* Ti<sub>3</sub>PtSe<sub>6</sub> [No. 148]: r²SCAN cell length a 6.206 Å, lattice parameter c 18.34 Å
* thortveitite-type Y<sub>2</sub>Si<sub>2</sub>O<sub>7</sub>, Rh replacing Y, 1 in 6: HSE cell length a 6.778 Å, b-axis lattice constant 8.826 Å, lattice parameter c 4.702 Å, mean distance between the dopant and its 6 nearest neighbours 2.068 Å, volumetric strain based on volume per atom -3.705 %
* stannite-type Cu<sub>2</sub>CdGeTe<sub>4</sub>, Y replacing Cd, 1 in 4: r²SCAN cell length a 6.234 Å, lattice parameter c 12.04 Å, mean distance between the dopant and its 4 nearest neighbours 2.944 Å, volumetric strain based on volume per atom 2.028 %
* face-centered cubic Co, substitutional In dopant, 1 in 27: r²SCAN cell length a 3.549 Å, mean distance between the dopant and its 12 nearest neighbours 2.589 Å, volumetric strain based on volume per atom 2.945 %
* In<sub>7</sub>As<sub>5</sub>Sb<sub>2</sub> [No. 12], Sn replacing Sb, 1 in 4: GGA-PBEsol cell length a 7.016 Å, b-axis lattice constant 29.00 Å, lattice parameter c 4.019 Å, mean distance between the dopant and its 6 nearest neighbours 3.000 Å, volumetric strain based on volume per atom 0.029 %
* cubic barium hexafluorostannate (BaSnF6) [Fm-3m]: r²SCAN cell length a 9.115 Å
* CaTi<sub>2</sub>O<sub>4</sub> [No. 63], Sr replacing Ca, 1 in 6: r²SCAN cell length a 3.093 Å, b-axis lattice constant 9.715 Å, lattice parameter c 10.06 Å, mean distance between the dopant and its 6 nearest neighbours 2.439 Å, volumetric strain based on volume per atom 1.081 %
* Ag<sub>7</sub>Al<sub>3</sub> [No. 6], Cd replacing Ag (site 3 of 7), 1 in 28: r²SCAN cell length a 4.030 Å, b-axis lattice constant 4.051 Å, lattice parameter c 10.42 Å, mean distance between the dopant and its 12 nearest neighbours 2.913 Å, volumetric strain based on volume per atom 0.431 %
* Ga<sub>2</sub>Al<sub>2</sub>PAs<sub>3</sub> [No. 42], Si replacing As (site 1 of 2), 1 in 12: r²SCAN cell length a 7.963 Å, b-axis lattice constant 7.908 Å, lattice parameter c 11.28 Å, mean distance between the dopant and its 4 nearest neighbours 2.421 Å, volumetric strain based on volume per atom 0.039 %
* Al<sub>6</sub>P<sub>5</sub>As [No. 21]: r²SCAN cell length a 5.514 Å, b-axis lattice constant 16.54 Å, lattice parameter c 5.507 Å
* Mg<sub>2</sub>CdZn<sub>2</sub>O<sub>5</sub> [No. 44], Cu replacing Zn (site 1 of 2), 1 in 10: HSE cell length a 3.317 Å, b-axis lattice constant 3.324 Å, lattice parameter c 22.95 Å, mean distance between the dopant and its 4 nearest neighbours 1.978 Å, volumetric strain based on volume per atom -0.097 %
* Bi<sub>3</sub>Te<sub>4</sub> [No. 65]: r²SCAN (remark: doubtful: the k-mesh, or the interpolation on it, may be too coarse) cell length a 9.189 Å, lattice parameter c 4.448 Å
* CsBeF3 [P212121]: GGA-PBEsol cell length a 4.777 Å, b-axis lattice constant 5.987 Å, lattice parameter c 12.93 Å, calculated density 3.572 g/cm3, ⟨d<sub>NN</sub>⟩ 1.816 Å, smallest interatomic separation 1.520 Å
* La<sub>12</sub>InSn<sub>3</sub> [No. 123], Ga replacing Sn (site 1 of 2), 1 in 6: r²SCAN cell length a 5.043 Å, lattice parameter c 20.14 Å, mean distance between the dopant and its 12 nearest neighbours 3.523 Å, volumetric strain based on volume per atom -0.733 %
* Mg3Ir2ZnSi2 [P3m1], Cu substituting for Mg (next to 4 Ir, 4 Mg and 3 Si), 1 in 12: r²SCAN cell length a 4.113 Å, lattice parameter c 8.661 Å, mean distance between the dopant and its 11 nearest neighbours 2.716 Å, volumetric strain based on volume per atom -1.042 %
* Ti<sub>6</sub>Co<sub>5</sub> [No. 65]: GGA-PBEsol cell length a 4.105 Å, b-axis lattice constant 12.31 Å, lattice parameter c 5.829 Å